Simulation summary

Calculations on KF (space group Pm-3m) with DFT (r2SCAN) yield a phonon cut-off frequency ν<sub>max</sub> of 323 cm^-1, a zone-center wavenumber ν<sub>LO</sub> of the highest longitudinal mode of 323 cm^-1, a ⟨ω<sub>ph</sub>⟩ of 165 cm^-1, a Debye temperature from the first moment of the phonon density of states of 316 K, a maximum phonon gap of 0 cm^-1 and an E<sub>ZPE</sub> of 30.6 meV per atom. Experimentally, KF (cubic, Fm-3m) has a zone-centre LO phonon of 326 cm⁻¹. Experimentally, KF (phase not stated) has a Debye temperature of 336 K (calorimetric, from low-temperature T^3 dependence).
Calculations on Ho<sub>2</sub>MgSe<sub>4</sub> (space group Fd-3m, no. 227) with r²SCAN+rVV10 yield a phonon cut-off frequency ν<sub>max</sub> of 289 cm^-1, a zone-center wavenumber ν<sub>LO</sub> of the highest longitudinal mode of 289 cm^-1, a ⟨ω<sub>ph</sub>⟩ of 142 cm^-1, a Debye temperature from the first moment of the phonon density of states of 273 K, a maximum phonon gap of 31 cm^-1 and an E<sub>ZPE</sub> of 26.5 meV per atom.
Calculations on rock-salt CaTe with r²SCAN+rVV10 yield a phonon cut-off frequency ν<sub>max</sub> of 226 cm^-1, a zone-center wavenumber ν<sub>LO</sub> of the highest longitudinal mode of 225 cm^-1, a ⟨ω<sub>ph</sub>⟩ of 126 cm^-1, a Debye temperature from the first moment of the phonon density of states of 243 K, a maximum phonon gap of 28 cm^-1 and an E<sub>ZPE</sub> of 23.5 meV per atom.
With DFT (r2SCAN), we obtain for Rb<sub>2</sub>LiVO<sub>4</sub> (space group Cmc2<sub>1</sub>, no. 36) a phonon cut-off frequency ν<sub>max</sub> of 908 cm^-1, a zone-center wavenumber ν<sub>LO</sub> of the highest longitudinal mode of 907 cm^-1, a ⟨ω<sub>ph</sub>⟩ of 327 cm^-1, a Debye temperature from the first moment of the phonon density of states of 628 K, a maximum phonon gap of 246 cm^-1 and an E<sub>ZPE</sub> of 60.9 meV per atom.
With DFT (r2SCAN), we obtain for CaRu<sub>2</sub>O<sub>6</sub> (space group P-31m, no. 162) a phonon cut-off frequency ν<sub>max</sub> of 666 cm^-1, a zone-center wavenumber ν<sub>LO</sub> of the highest longitudinal mode of 655 cm^-1, a ⟨ω<sub>ph</sub>⟩ of 369 cm^-1, a Debye temperature from the first moment of the phonon density of states of 707 K, a maximum phonon gap of 82 cm^-1 and an E<sub>ZPE</sub> of 68.6 meV per atom.
With DFT (r2SCAN), we obtain for B2 RuSi a phonon cut-off frequency ν<sub>max</sub> of 489 cm^-1, a ⟨ω<sub>ph</sub>⟩ of 251 cm^-1, a Debye temperature from the first moment of the phonon density of states of 482 K, a maximum phonon gap of 0 cm^-1, an E<sub>ZPE</sub> of 46.7 meV per atom and an isochoric specific heat capacity (298 K) of 0.339 J g⁻¹ K⁻¹.
With DFT (r2SCAN), we obtain for ZrCuSiAs-type LaMnAsO a phonon cut-off frequency ν<sub>max</sub> of 523 cm^-1, a zone-center wavenumber ν<sub>LO</sub> of the highest longitudinal mode of 516 cm^-1, a ⟨ω<sub>ph</sub>⟩ of 206 cm^-1, a Debye temperature from the first moment of the phonon density of states of 395 K, a maximum phonon gap of 20 cm^-1 and an E<sub>ZPE</sub> of 38.3 meV per atom.
With r²SCAN+U, we obtain for CsFe(SO<sub>4</sub>)<sub>2</sub> (space group P-3, no. 147) a phonon cut-off frequency ν<sub>max</sub> of 1266 cm^-1, a ⟨ω<sub>ph</sub>⟩ of 476 cm^-1, a Debye temperature from the first moment of the phonon density of states of 913 K, a maximum phonon gap of 359 cm^-1, an E<sub>ZPE</sub> of 88.5 meV per atom and an isochoric specific heat capacity (298 K) of 0.521 J g⁻¹ K⁻¹.
With r²SCAN+rVV10, we obtain for SrPtSb (space group P-6m2, no. 187) a phonon cut-off frequency ν<sub>max</sub> of 201 cm^-1, a ⟨ω<sub>ph</sub>⟩ of 106 cm^-1, a Debye temperature from the first moment of the phonon density of states of 203 K, a maximum phonon gap of 40 cm^-1, an E<sub>ZPE</sub> of 19.7 meV per atom and an isochoric specific heat capacity (298 K) of 0.180 J g⁻¹ K⁻¹.
Calculations on Ga<sub>4</sub>SnO<sub>7</sub> (space group Pmn2<sub>1</sub>, no. 31) with DFT (r2SCAN) yield a phonon cut-off frequency ν<sub>max</sub> of 839 cm^-1, a zone-center wavenumber ν<sub>LO</sub> of the highest longitudinal mode of 839 cm^-1, a ⟨ω<sub>ph</sub>⟩ of 361 cm^-1, a Debye temperature from the first moment of the phonon density of states of 693 K, a maximum phonon gap of 133 cm^-1 and an E<sub>ZPE</sub> of 67.2 meV per atom.
With r²SCAN+U, we obtain for CoMnCrO<sub>4</sub> (space group P4<sub>1</sub>22, no. 91) (remark: may be too low, without LO-TO splitting) a phonon cut-off frequency ν<sub>max</sub> of 690 cm^-1.
With DFT (r2SCAN), we obtain for layered LiRhO<sub>2</sub> a phonon cut-off frequency ν<sub>max</sub> of 627 cm^-1, a zone-center wavenumber ν<sub>LO</sub> of the highest longitudinal mode of 627 cm^-1, a ⟨ω<sub>ph</sub>⟩ of 359 cm^-1, a Debye temperature from the first moment of the phonon density of states of 689 K, a maximum phonon gap of 0 cm^-1 and an E<sub>ZPE</sub> of 66.8 meV per atom.
Calculations on Ba<sub>3</sub>BiO<sub>6</sub> (space group P2<sub>1</sub>/c, no. 14) with DFT (r2SCAN) (remark: has imaginary modes; may be too low, without LO-TO splitting) yield a phonon cut-off frequency ν<sub>max</sub> of 571 cm^-1.
Calculations on RbAu(IO<sub>3</sub>)<sub>4</sub> (space group C2, no. 5) with DFT (r2SCAN) yield a phonon cut-off frequency ν<sub>max</sub> of 830 cm^-1, a zone-center wavenumber ν<sub>LO</sub> of the highest longitudinal mode of 830 cm^-1, a ⟨ω<sub>ph</sub>⟩ of 329 cm^-1, a Debye temperature from the first moment of the phonon density of states of 632 K, a maximum phonon gap of 138 cm^-1 and an E<sub>ZPE</sub> of 61.3 meV per atom.
With DFT (r2SCAN), we obtain for MgZn<sub>2</sub>F<sub>6</sub> (space group P4<sub>2</sub>/mnm, no. 136) a phonon cut-off frequency ν<sub>max</sub> of 554 cm^-1, a zone-center wavenumber ν<sub>LO</sub> of the highest longitudinal mode of 554 cm^-1, a ⟨ω<sub>ph</sub>⟩ of 279 cm^-1, a Debye temperature from the first moment of the phonon density of states of 536 K, a maximum phonon gap of 0 cm^-1 and an E<sub>ZPE</sub> of 51.9 meV per atom.
With DFT (r2SCAN), we obtain for Ba<sub>2</sub>CuWO<sub>6</sub> (space group I4/mmm, no. 139) a phonon cut-off frequency ν<sub>max</sub> of 820 cm^-1, a ⟨ω<sub>ph</sub>⟩ of 302 cm^-1, a Debye temperature from the first moment of the phonon density of states of 579 K, a maximum phonon gap of 60 cm^-1, an E<sub>ZPE</sub> of 56.1 meV per atom and an isochoric specific heat capacity (298 K) of 0.328 J g⁻¹ K⁻¹.
Calculations on Sc<sub>2</sub>Ni<sub>2</sub>Sn (space group P4/mbm, no. 127) with DFT (r2SCAN) yield a phonon cut-off frequency ν<sub>max</sub> of 260 cm^-1, a ⟨ω<sub>ph</sub>⟩ of 156 cm^-1, a Debye temperature from the first moment of the phonon density of states of 300 K, a maximum phonon gap of 0 cm^-1, an E<sub>ZPE</sub> of 29.1 meV per atom and an isochoric specific heat capacity (298 K) of 0.363 J g⁻¹ K⁻¹.
With DFT (r2SCAN), we obtain for BiAlB2O6 (space group No. 5) a phonon cut-off frequency ν<sub>max</sub> of 1492 cm^-1, a zone-center wavenumber ν<sub>LO</sub> of the highest longitudinal mode of 1492 cm^-1, a ⟨ω<sub>ph</sub>⟩ of 541 cm^-1, a Debye temperature from the first moment of the phonon density of states of 1038 K, a maximum phonon gap of 150 cm^-1 and an E<sub>ZPE</sub> of 100.6 meV per atom.
Calculations on beta-GeS<sub>2</sub> (space group P2<sub>1</sub>/c, no. 14) with r²SCAN+rVV10 yield a phonon cut-off frequency ν<sub>max</sub> of 455 cm^-1, a ⟨ω<sub>ph</sub>⟩ of 237 cm^-1, a Debye temperature from the first moment of the phonon density of states of 454 K, a maximum phonon gap of 87 cm^-1, an E<sub>ZPE</sub> of 44.0 meV per atom and an isochoric specific heat capacity (298 K) of 0.478 J g⁻¹ K⁻¹. When GeS2 (amorphous) is measured, the Debye temperature is 170 K (low-temperature limit).
With r²SCAN+U, we obtain for CoPtRuO6 (space group P-31c) (remark: may be too low, without LO-TO splitting) a phonon cut-off frequency ν<sub>max</sub> of 626 cm^-1.
Calculations on Mn<sub>2</sub>WSe<sub>4</sub> (space group P1, no. 1) with DFT (r2SCAN) (remark: may be too low, without LO-TO splitting) yield a phonon cut-off frequency ν<sub>max</sub> of 294 cm^-1.
Calculations on Cs<sub>2</sub>LiInCl<sub>6</sub> (space group R-3m, no. 166) with r²SCAN+rVV10 yield a phonon cut-off frequency ν<sub>max</sub> of 318 cm^-1, a ⟨ω<sub>ph</sub>⟩ of 138 cm^-1, a Debye temperature from the first moment of the phonon density of states of 264 K, a maximum phonon gap of 0 cm^-1, an E<sub>ZPE</sub> of 25.6 meV per atom and an isochoric specific heat capacity (298 K) of 0.396 J g⁻¹ K⁻¹.
Calculations on olivine-type NaLuSiO<sub>4</sub> with DFT (r2SCAN) yield a phonon cut-off frequency ν<sub>max</sub> of 1068 cm^-1, a zone-center wavenumber ν<sub>LO</sub> of the highest longitudinal mode of 1068 cm^-1, a ⟨ω<sub>ph</sub>⟩ of 409 cm^-1, a Debye temperature from the first moment of the phonon density of states of 785 K, a maximum phonon gap of 171 cm^-1 and an E<sub>ZPE</sub> of 76.1 meV per atom.
Calculations on CrSi2-type HfSn<sub>2</sub> with DFT (r2SCAN) yield a phonon cut-off frequency ν<sub>max</sub> of 192 cm^-1, a ⟨ω<sub>ph</sub>⟩ of 116 cm^-1, a Debye temperature from the first moment of the phonon density of states of 222 K, a maximum phonon gap of 0 cm^-1, an E<sub>ZPE</sub> of 21.6 meV per atom and an isochoric specific heat capacity (298 K) of 0.175 J g⁻¹ K⁻¹.